{"formula": "clean Si(001)-2×1, with its top two layers of Ge", "case": "reaction GeH4(g) → GeH3* + H* (dissociative adsorption) at the two atoms of one dimer (bare Ge and bare Ge), 2.36 nm² cell", "xc": "rev-vdW-DF2//r2SCAN+rVV10", "remark": "not checked against measurements", "adsorption energy before reaction (negative if bound) [eV]": -0.30, "E_rxn (product vs. separated reactants) [eV]": -1.31}
{"formula": "unpassivated InAs(110) surface", "case": "reaction HfCl4 → HfCl3* + Cl* (dissociative adsorption), 1.57 nm² supercell", "xc": "r2SCAN+rVV10", "remark": "not checked against measurements", "adsorption energy before reaction (negative if bound) [eV]": -1.24, "E_rxn (product vs. separated reactants) [eV]": -0.82}
{"formula": "bare anatase TiO₂(001) surface", "case": "etch step CH3F(g) → CH3 (on 1 O) + F (on 1 Ti) (CH3F breaking its C-F bond), 1.28 nm² supercell", "xc": "ωB97M-V//r2SCAN+rVV10", "remark": "not checked against measurements", "adsorption energy before reaction (negative if bound) [eV]": -0.76, "product energy with respect to the separated reactants [eV]": -2.51}
{"formula": "H-covered 4H-SiC(000-1)", "case": "reaction SiH2(g) + H* → SiH3* (insertion in a surface bond) at a surface C atom, 0.98 nm² cell", "xc": "ωB97M-V//r2SCAN+rVV10 with a CCSD(T) cluster correction", "remark": "not checked against measurements; a structure isn't fully relaxed", "adsorption energy before reaction (negative if bound) [eV]": -0.35, "E_rxn (product vs. separated reactants) [eV]": -2.85}
{"formula": "otherwise H-terminated Ge(110)", "case": "reaction B2H6(g) → BH3* + BH3(g) (dissociative adsorption) at two bonded surface atoms (bare Ge and bare Ge), 1.36 nm² supercell", "xc": "HSE06-D3(BJ)//r2SCAN+rVV10", "remark": "not checked against measurements", "adsorption energy before reaction (negative if bound) [eV]": -0.39, "net reaction energy including product desorption, from separated reactants to separated products [eV]": 1.04, "energy of the separated products relative to the separated reactants, at the best site found [eV]": 0.98}
{"formula": "α-cristobalite SiO2(101) with 4.9 single silanols per nm²", "case": "reaction O-H* + Hf(MeCp)2Me(OMe) → O-Hf(MeCp)2Me* + MeOH (first ligand exchange), 1.63 nm² cell", "xc": "rev-vdW-DF2//r2SCAN+rVV10", "remark": "not checked against measurements", "adsorption energy before reaction (negative if bound) [eV]": -0.98, "net reaction energy including product desorption, from separated reactants to separated products [eV]": -0.57, "energy of the separated products relative to the separated reactants, at the best site found [eV]": -0.70, "energy change from separated reactants to products still adsorbed on the surface [eV]": -1.26, "product desorption energy [eV]": 0.69}
{"formula": "2×1-reconstructed Si(001), otherwise Br-terminated", "case": "reaction B2H6(g) → BH3* + BH3(g) (dissociative adsorption) at the two atoms of one dimer (bare Si and bare Si), 2.36 nm² supercell", "xc": "HSE06-D3(BJ)//r2SCAN+rVV10 with a CCSD(T) cluster correction", "remark": "not checked against measurements", "adsorption energy before reaction (negative if bound) [eV]": -0.39, "net reaction energy including product desorption, from separated reactants to separated products [eV]": -0.15}
{"formula": "bare (101̄0) face of hexagonal wurtzite ZnO", "case": "ligand transfer O* + MoF6 → O-MoF5* + F*, which hands F to a top Zn atom (originally bonded to 3 O), 1.34 nm² supercell", "xc": "RPBE//r2SCAN+rVV10", "remark": "not checked against measurements", "adsorption energy before reaction (negative if bound) [eV]": -0.65, "product energy with respect to the separated reactants [eV]": -0.80}
{"formula": "clean GaAs(001)-β2(2×4)", "case": "reaction Zn(CH3)2(g) → ZnCH3* + CH3* (dissociative adsorption; ZnCH3 goes to the As atom and CH3 to the Ga atom) at a threefold atom at the trench's edge and the dimer atom that it bears (bare Ga and bare As), 2.55 nm² supercell", "xc": "RPBE//r2SCAN+rVV10", "remark": "not checked against measurements", "adsorption energy before reaction (negative if bound) [eV]": 0.31, "E_rxn (product vs. separated reactants) [eV]": -0.60}
{"formula": "amorphous HfO2 with 6.7 F per nm²", "case": "etch step *HfF4 + HF(g) → *HfF4-F + H (on 1 O) (HF splitting its H-F bond), at a site where one Hf atom starts bonded to O at 1.96, O at 2.03, O at 2.03, F at 2.16, F at 2.18, F at 2.25, F at 2.43 Å, 1.19 nm² cell", "xc": "r2SCAN+rVV10", "remark": "not checked against measurements; one patch of a glass that a learned potential made; one site of one small amorphous model; the surface is metastable, as it has a lower form", "adsorption energy before reaction (negative if bound) [eV]": -1.16}
{"formula": "β-Si3N4(0001) with 6.0 NH2 and 6.0 NH per nm²", "case": "etch step (*N)2(*NH)SiBr + HF(g) → (*N)2(*NH)SiF + HBr(g) (HF replacing Br), 1.50 nm² cell", "xc": "HSE06-D3(BJ)//r2SCAN+rVV10 with a CCSD(T) cluster correction", "remark": "not checked against measurements", "reactant adsorption energy (negative if bound) [eV]": -0.68, "reaction energy ΔEr (free reactants → free products) [eV]": -0.52, "relative energy of the adsorbed product state (separated reactants = 0) [eV]": -0.89, "desorption energy of the gas-phase product [eV]": 0.36}
{"formula": "H-passivated GaP(001) with a 2×2 reconstruction", "case": "reaction Ga(CH3)3(g) + H* → Ga(CH3)2* + CH4(g) (exchange with a surface group; the molecule's C atom bonds to the surface group's H atom, and the rest of the molecule stays on the surface) at a surface P atom, one H per dimer, 1.18 nm² cell", "xc": "rev-vdW-DF2//r2SCAN+rVV10", "remark": "not checked against measurements", "adsorption energy before reaction (negative if bound) [eV]": -0.77, "net reaction energy including product desorption, from separated reactants to separated products [eV]": -0.82, "energy change from separated reactants to products still adsorbed on the surface [eV]": -0.96, "product desorption energy [eV]": 0.15}
{"formula": "hydroxylated α-Al₂O₃(0001) with 15.3 bridging OH/nm²", "case": "reaction O-H* + Hf(NEtMe)4 → O-Hf(NEtMe)3* + HNEtMe (first ligand exchange), 1.37 nm² supercell", "xc": "HSE06-D3(BJ)//r2SCAN+rVV10", "remark": "not checked against measurements", "adsorption energy before reaction (negative if bound) [eV]": -1.45, "energy of the separated products relative to the separated reactants, at the best site found [eV]": -2.41, "energy change from separated reactants to products still adsorbed on the surface [eV]": -0.97}
{"formula": "amorphous Ta2O5 with 4.7 OH per nm²", "case": "reaction O-H* + AlMe3 → O-AlMe2* + CH4 (first ligand exchange), 1.27 nm² cell", "xc": "r2SCAN+rVV10", "remark": "not checked against measurements; one patch of a glass that a learned potential made", "adsorption energy before reaction (negative if bound) [eV]": -1.75, "net reaction energy including product desorption, from separated reactants to separated products [eV]": -2.94, "energy of the separated products relative to the separated reactants, at the best site found [eV]": -3.28, "energy change from separated reactants to products still adsorbed on the surface [eV]": -3.11, "product desorption energy [eV]": 0.17}